{"formula": "amorphous InGaZnO4", "case": "In atom (bonded to 5 O; 3.73 Å from the defect) at an O vacancy holding two H (charge 0; as two H on metals; the missing O was bonded to 1 In, 1 Ga and 1 Zn; nearest metals Ga at 1.9 Å, Zn at 2.3 Å, In at 2.5 Å, Ga at 2.8 Å and Ga at 3.1 Å)", "xc": "HSE06 on r2SCAN geometries", "remark": "such values missed their lab check, which had only other elements; a learned potential made the glass; includes a lasting rearrangement of the glass", "C_Q(¹¹⁵In) [MHz]": 252}
{"formula": "amorphous In-Ga-Zn oxide (In:Ga:Zn = 3:1:2)", "case": "In atom (bonded to 5 O; 3.65 Å from the defect) at interstitial H (charge -1; as a hydroxyl; nearest metals Zn at 2.3 Å, Zn at 2.5 Å, In at 2.6 Å, In at 2.6 Å and In at 2.9 Å)", "xc": "LAK on r2SCAN geometries", "remark": "such values missed their lab check, which had only other elements; a learned potential made the glass; it may ionize in a larger cell; metals trap two of the electrons, and in HSE06 such forms are almost never as stable as charge +1", "C_Q(¹¹⁵In) [MHz]": 155}